Calculated properties

CaTiF6 [Fm-3m], (110) surface, 11.6 Å film
functional: DFT (PBEsol)
E_surf: 0.50 J/m²

rhombohedral MgCd₄Te₅(112̄0) [R3m, #160], thickness t = 9.2 Å
functional: hybrid DFT (HSE06)
conduction band minimum below the vacuum level: 3.52 eV

monoclinic GeBiSbTe₄ [P2, #3], neutral tellurium interstitial (Teᵢ), pure-element reservoirs, 28-atom supercell
functional: vdW-DF3-opt2
remark: doubtful: it includes the strain energy of another functional's geometry
energy of formation: 0.53 eV

Pd3Cu [P63/mmc], (0001) surface, 6.7 Å film
functional: DFT (PBEsol)
E_surf: 1.61 J/m²

trigonal CsKZn₂As₂(112̄0) [P3̄m1, #164], thickness t = 4.2 Å
functional: PET-MAD-S 1.6 (machine-learned potential)
E_surf: 0.41 J/m²

Sn4SbAs2 [I-42m], (101) surface, 5.2 Å film
functional: HSE12s
remark: doubtful: it includes the strain energy of another functional's geometry
E_surf: 0.49 J/m²

Bi2In2Sb2Te9 [C2/m], sheet, 1 layer
functional: rVV10
ΔH_f: -0.10 eV atom⁻¹

orthorhombic ScIn₃Bi₂O₄ [Amm2, #38]
functional: MACE-MPA-0 (machine-learned potential)
atomic volume: 19.3 Å3/atom

cubic Zr₃SnO₈ [P4̄3m, #215]
functional: DFT (r2SCAN)
K_0: 228 GPa

rhombohedral NaLa₂TaO₆ [R3, #146], neutral antisite sodium on the lanthanum sublattice (Na_La) (site 1 of 2), 30 atoms/cell
functional: DFT (r2SCAN)
remark: doubtful: the cell, or its vacuum, may be too small for this result
maximum spin magnetic moment on a single atom: 0.670 Bohr magnetons

rhombohedral MgLa₂GeO₆ [R3̄, #148]
functional: DD-r²SCANH
calculated width of the largest electronic gap close to E_F: 7.063 eV
calculated electronic gap between occupied and empty levels: 7.063 eV

KTlO2 [R-3m]
functional: DFT (PBEsol)
atomic volume: 15.6 Å3/atom

tetragonal V₂MoRu [P4/mmm, #123], neutral antisite vanadium on the ruthenium sublattice, pure-element reservoirs, 32-atom supercell
functional: DFT (PBEsol)
energy of formation: 0.26 eV

hexagonal W₂TiMoTe₈ [P6̄m2, #187], neutral antisite titanium on the tungsten sublattice (Ti_W), 36 atoms/cell
functional: r²SCAN+rVV10
DOS within ~0.4 eV of E_F: 0.363 states/eV per atom

Ti2Co2In [P4/mbm]
functional: SevenNet-0 (machine-learned potential)
remark: without LO-TO splitting
maximum zone-center phonon frequency (no LO-TO splitting): 221 cm-1

HfTiMoSi6 [P2], neutral Hf-on-Mo antisite, 36-atom cell, from the pure elements
functional: DFT (PBEsol)
energy of formation: 0.08 eV

tetragonal Mg₂Zn₂Al(100) [P4/mbm, #127], thickness t = 6.6 Å
functional: N12
E_surf: 1.16 J/m²

Gd2ZrO5 [Cmcm], (001) surface, 5.4 Å film
functional: r²SCAN+SOC
remark: doubtful: it includes the strain energy of another functional's geometry
E_surf: 1.37 J/m²

monoclinic SnGe₁₁ [Pm, #6], neutral germanium vacancy (V_Ge) (site 2 of 11), 24 atoms/cell
functional: DFT (r2SCAN)
maximum host-atom displacement: 2.153 Å

Cs2RbScF6 [Fm-3m]
functional: hybrid DFT (HSE06)
remark: doubtful: the cell and its end members may not have kept one structure
mixing energy relative to Cs₃ScF₆ and Rb₃ScF₆ in the Fm3̄m structure: -32.54 meV atom⁻¹

tetragonal In₄AlAs₄Sb [I4̄m2, #119], neutral arsenic interstitial (Asᵢ), 30 atoms/cell
functional: SG4
calculated electronic gap between occupied and empty levels: 0.000 eV

Zr3GeO [Cmcm]
functional: DFT (LDA)
DOS within ~0.2 eV of E_F: 0.412 states/eV per atom

monoclinic BaTiS₄(001) [C2/c, #15], thickness t = 13.9 Å
functional: hybrid DFT (HSE06)
E_surf: 0.25 J/m²

Pd2Zn3Al2 [C2/m], (001) surface, 12.6 Å film
functional: hybrid DFT (HSE06)
remark: doubtful: it includes the strain energy of another functional's geometry
E_surf: 1.68 J/m²